crystal	theory	remark	result
ScAl3 in contact with BeTe(110)	r2SCAN	-	interface energy 0.17 J/m²
HoHg(111) (Pm-3m)/HgI2(001) (P42/nmc)	r2SCAN+rVV10	-	shortest distance across 2.91 Å; interface dipole -1.87 eV
Sr2PdO3(001) (Immm)/Ba2NF(0001) (R-3m) heterojunction	r2SCAN+rVV10 with HSE06 band edges	-	valence offset (film less substrate) -1.03 eV; conduction offset (film less substrate) -0.84 eV
Hf5Si3 in contact with Si(111), with Ba segregation	r2SCAN with HSE06 band edges	this method failed its lab check	electron barrier 0.57 eV; hole barrier 0.55 eV
SiGe(110) (F-43m)/InGaP2(100) (P-4m2) [zincblende (110)]	r2SCAN+rVV10	-	work of separation 2.42 J/m²; shortest distance across 2.28 Å; interface dipole 0.05 eV
OsO2(110)/CuPd(110) interface	r2SCAN+rVV10	-	work of separation 1.93 J/m²; work of adhesion (at most twice the metal's surface energy) 1.93 J/m²; contact angle 91 degrees; spacing 1.62 Å
LaSe(100) (Fm-3m)/Cr2O3(10-11) (R-3c)	r2SCAN+rVV10	this method failed a lab check: work of separation	work of separation 2.69 J/m²
1L-PtSeS/1L-GaSe	r2SCAN+rVV10	-	binding energy 13.38 meV/Å²; spacing 3.425 Å; interface dipole 0.148 eV